Computed values

| formula | case | method | remark | result |
|---|---|---|---|---|
| gaseous LiH | name: lithium hydride | CCSD(T)//ωB97X-D3(BJ) | more diffuse functions might bind the anion more | adiabatic electron affinity 0.33 eV |
| gaseous Zn(iPr)2 | name: diisopropylzinc | PBE0-D3(BJ)//ωB97X-D3(BJ) | not checked against measurements; the ion is at best metastable | adiabatic electron affinity -0.30 eV; anion vertical detachment energy 0.34 eV |